| crystal | symmetry | measured | method | remark | formation energy [eV per atom] |
|---|---|---|---|---|---|
| Ca2RuNbO6 | I4/m | - | revPBE | - | -2.4 |
| orthorhombic FeCa2F6 | Cmce | - | PBE+U | - | -3.7 |
| trigonal PtTi2Se2Te4 | P3m1 | - | rev-vdW-DF2 | - | -0.7 |
| orthorhombic CsGeVO4 | Pnma | - | PBE+U | - | -2.2 |
| rhombohedral Al2VTi4B3 | R-3m | - | DFT-PBE | - | -0.4 |
| tetragonal TaSbSe5 | I4mm | - | AM05 | doubtful: it includes the strain energy of another functional's geometry | 0.0 |
| K2CrO4 | Cmcm | K2CrO4 (Pnma): formation enthalpy = -1403.7 kJ/mol (298 K) | DFT-PBEsol | - | -2.0 |
| tetragonal lithium tantalate (LiTaO3) | P4/mbm | LiTaO3 (hexagonal, R3c): formation enthalpy = -1419.2 kJ/mol, or -2.9418 eV/atom (298 K) | RPBE | doubtful: it includes the strain energy of another functional's geometry | -2.4 |